Simulation summary

crystal	system	functional	remark	initial-state energy (molecule next to the bond) referenced to the free gas and the bare glass [eV]
hydrogenated amorphous silicon carbonitride (SiCN:H) with 21% H (modelled as Si46N32C26H28)	reaction Si-N + H2 → Si-H + H-N of one molecule with one Si-N bond, at one 1.84 Å bond picked for a low product, with the attacked Si bonded to 1 N and 3 C, and the leaving N to 3 Si at angles of 84° and 132° to the bond	PBE0-D3(BJ) on r2SCAN+rVV10 geometries	not checked against measurements; the glass is a bond-switching model; this glass's gap and easiest reactions may be those of defects	-0.12
amorphous SiOCN network in which 11% of the atoms are hydrogen (simulation cell Si40O40N18C10H14)	reaction Si-O + CH3OH → Si-OCH3 + H-O of one molecule with one Si-O bond, at one 1.64 Å bond picked as typical, with the attacked Si bonded to 2 O and 2 C, and the leaving O to 2 Si at an angle of 120° to the bond	r2SCAN+rVV10	not checked against measurements; the glass is a bond-switching model	-0.78
Si22C22O33H66 model of organosilicate glass (SiCOH) with a methyl-to-silicon ratio of 1	reaction Si-CH3 + HBr → Si-Br + CH4 of one molecule with one Si-CH3 bond, at one 1.84 Å bond picked as typical, with the attacked Si bonded to 3 O and 1 C, and the leaving C to 3 H and 1 Si at angles of 109°, 112° and 112° to the bond	r2SCAN+rVV10	not checked against measurements; the glass is a bond-switching model	-0.48
SiOₓ glass (x = 1.75, simulated as Si40O70)	reaction Si-O + H2 → Si-H + H-O of one molecule with one Si-O bond, at one 1.65 Å bond picked for a low transition state, with the attacked Si bonded to 3 O and 1 Si, and the leaving O to 2 Si at an angle of 135° to the bond	r2SCAN on r2SCAN+rVV10 geometries	not checked against measurements; the glass is a bond-switching model	-0.03
amorphous GeSe	reaction Ge-Se + H2O → Ge-OH + H-Se of one molecule with one Ge-Se bond, at one 2.47 Å bond picked as typical, with the attacked Ge bonded to 2 Se and 2 Ge, and the leaving Se to 3 Ge at angles of 111° and 116° to the bond	r2SCAN on r2SCAN+rVV10 geometries	not checked against measurements; a learned potential made the glass	0.01
amorphous GeSe2	reaction Se-Se + H2 → Se-H + H-Se of one molecule with one Se-Se bond, at one 2.35 Å bond picked as typical, with the attacked Se bonded to 1 Se and 1 Ge, and the leaving Se to 1 Se and 1 Ge at an angle of 94° to the bond	rev-vdW-DF2 on r2SCAN+rVV10 geometries	not checked against measurements; a learned potential made the glass	-0.13
non-crystalline Hf2Si2O5N2	reaction Si-O + NH3 → Si-NH2 + H-O of one molecule with one Si-O bond, at one 1.61 Å bond picked for a low product, with the attacked Si bonded to 3 O and 1 N, and the leaving O to 1 Si and 1 Hf at an angle of 97° to the bond	PBE0-D3(BJ) on r2SCAN+rVV10 geometries	not checked against measurements; a learned potential made the glass; other bonds change too; the search is unsure in glasses with a metal	-0.37
B/P co-doped amorphous silica (3 B and 2 P per 14 Si, Si28B6P4O75 supercell)	reaction P-O + H2S → P-SH + H-O of one molecule with one P-O bond, at one 1.57 Å bond picked as typical, with the attacked P bonded to 4 O, and the leaving O to 1 P and 1 Si at an angle of 123° to the bond	rev-vdW-DF2 on r2SCAN+rVV10 geometries	not checked against measurements; the glass is a bond-switching model	-0.28
H-free amorphous silicon oxycarbide with 9 at.% C (Si42C10O64 model)	reaction Si-O + CH3OH → Si-OCH3 + H-O of one molecule with one Si-O bond, at one 1.67 Å bond picked for a low transition state, with the attacked Si bonded to 4 O, and the leaving O to 2 Si at an angle of 158° to the bond	rev-vdW-DF2 on r2SCAN+rVV10 geometries	not checked against measurements; the glass is a bond-switching model; other bonds change too	-1.06
non-crystalline GeS2	reaction Ge-S + HBr → Ge-Br + H-S of one molecule with one Ge-S bond, at one 2.35 Å bond picked for a low transition state, with the attacked Ge bonded to 2 S, and the leaving S to 2 Ge at an angle of 83° to the bond	r2SCAN+rVV10	not checked against measurements; a learned potential made the glass	-0.19
SiN:H (Si-rich, amorphous, H content 13 at.%, model Si52N56H16)	reaction Si-Si + H2 → Si-H + H-Si of one molecule with one Si-Si bond, at one 2.37 Å bond picked for a low product, with the attacked Si bonded to 3 N and 1 Si, and the leaving Si to 3 N and 1 Si at angles of 98°, 98° and 117° to the bond	rev-vdW-DF2 on r2SCAN+rVV10 geometries	not checked against measurements; the glass is a bond-switching model	-0.06
hydrogenated a-Si containing 10 atomic percent hydrogen (represented by H12Si108)	reaction Si-H + H2S → Si-SH + H2 of one molecule with one Si-H bond, at one 1.49 Å bond picked as typical, with the attacked Si bonded to 2 H and 2 Si, and the leaving H to 1 Si	rev-vdW-DF2 on r2SCAN+rVV10 geometries	not checked against measurements; a learned potential made the glass; some cells of the glass have a lower form	0.16
porous organosilicate glass (SiCOH) with a CH3:Si ratio of 2:3 (Si27C18O45H54 model)	reaction Si-CH3 + H2S → Si-SH + CH4 of one molecule with one Si-CH3 bond, at one 1.84 Å bond picked for a low transition state, with the attacked Si bonded to 3 O and 1 C, and the leaving C to 3 H and 1 Si at angles of 111°, 111° and 112° to the bond	PBE0-D3(BJ) on r2SCAN+rVV10 geometries	not checked against measurements; the glass is a bond-switching model	-0.36
amorphous Ta2O5	reaction Ta-O + CH3OH → Ta-OCH3 + H-O of one molecule with one Ta-O bond, at one 2.11 Å bond picked as typical, with the attacked Ta bonded to 6 O, and the leaving O to 3 Ta at angles of 104° and 127° to the bond	r2SCAN on r2SCAN+rVV10 geometries	not checked against measurements; a learned potential made the glass; other bonds change too; the search is unsure in glasses with a metal; includes a lasting rearrangement of the glass	1.89
amorphous SiC:H dielectric whose H atomic fraction is 42% (represented by Si40C44H60)	reaction Si-H + CH3OH → Si-OCH3 + H2 of one molecule with one Si-H bond, at one 1.48 Å bond picked as typical, with the attacked Si bonded to 1 H, 1 C and 2 Si, and the leaving H to 1 Si	rev-vdW-DF2 on r2SCAN+rVV10 geometries	not checked against measurements; the glass is a bond-switching model	0.19
non-crystalline LaAlO3	reaction Al-O + NH3 → Al-NH2 + H-O of one molecule with one Al-O bond, at one 1.78 Å bond picked for a low transition state and for a low product, with the attacked Al bonded to 4 O, and the leaving O to 3 Al and 1 La at angles of 91°, 92° and 175° to the bond	PBE0-D3(BJ) on r2SCAN+rVV10 geometries	not checked against measurements; a learned potential made the glass; the search is unsure in glasses with a metal	-1.00
amorphous HfSiO4	reaction Hf-O + CH3OH → Hf-OCH3 + H-O of one molecule with one Hf-O bond, at one 1.87 Å bond picked for a low product, with the attacked Hf bonded to 6 O, and the leaving O to 2 Hf at an angle of 149° to the bond	r2SCAN+rVV10	not checked against measurements; a learned potential made the glass; other bonds change too; the search is unsure in glasses with a metal	-0.50
CH2-bridged OSG (SiCOH) with CH2 at 25% of the bridging sites (modeled as Si32C16O48H32)	reaction Si-O + CH3OH → Si-OCH3 + H-O of one molecule with one Si-O bond, at one 1.62 Å bond picked as typical, with the attacked Si bonded to 4 O, and the leaving O to 2 Si at an angle of 128° to the bond	rev-vdW-DF2 on r2SCAN+rVV10 geometries	not checked against measurements; the glass is a bond-switching model	-0.45
non-crystalline Al3O3N	reaction Al-N + H2 → Al-H + H-N of one molecule with one Al-N bond, at one 1.92 Å bond picked for a low transition state, with the attacked Al bonded to 1 O and 3 N, and the leaving N to 4 Al at angles of 101°, 106° and 133° to the bond	r2SCAN on r2SCAN+rVV10 geometries	not checked against measurements; a learned potential made the glass; the search is unsure in glasses with a metal	0.79
non-crystalline SnO2	reaction Sn-O + CH3OH → Sn-OCH3 + H-O of one molecule with one Sn-O bond, at one 1.93 Å bond picked for a low transition state, with the attacked Sn bonded to 5 O, and the leaving O to 2 Sn at an angle of 141° to the bond	r2SCAN+rVV10	not checked against measurements; a learned potential made the glass; other bonds change too; the search is unsure in glasses with a metal	0.72
non-crystalline CaMgSi2O6	reaction Mg-O + NH3 → Mg-NH2 + H-O of one molecule with one Mg-O bond, at one 1.97 Å bond picked for a low product, with the attacked Mg bonded to 4 O, and the leaving O to 1 Si and 2 Mg at angles of 112° and 125° to the bond	r2SCAN+rVV10	not checked against measurements; a learned potential made the glass; other bonds change too; the search is unsure in glasses with a metal	-0.49
non-crystalline La2Hf2O7	reaction La-O + H2O → La-OH + H-O of one molecule with one La-O bond, at one 2.42 Å bond picked for a low transition state, with the attacked La bonded to 6 O, and the leaving O to 1 Hf and 2 La at angles of 104° and 131° to the bond	r2SCAN on r2SCAN+rVV10 geometries	not checked against measurements; a learned potential made the glass; other bonds change too; the search is unsure in glasses with a metal; the energy may include a settling of the glass	-0.77
densified form of amorphous SiO2	reaction Si-O + H2 → Si-H + H-O of one molecule with one Si-O bond, at one 1.65 Å bond picked for a low transition state, with the attacked Si bonded to 4 O, and the leaving O to 2 Si at an angle of 123° to the bond	rev-vdW-DF2 on r2SCAN+rVV10 geometries	not checked against measurements; the glass is a bond-switching model	0.09
P-doped silica glass (PSG, atomic P/Si = 1/8, Si32P4O74 supercell)	reaction P-O + H2S → P-SH + H-O of one molecule with one P-O bond, at one 1.55 Å bond picked as typical, with the attacked P bonded to 4 O, and the leaving O to 1 P and 1 Si at an angle of 152° to the bond	rev-vdW-DF2 on r2SCAN+rVV10 geometries	not checked against measurements; the glass is a bond-switching model	0.12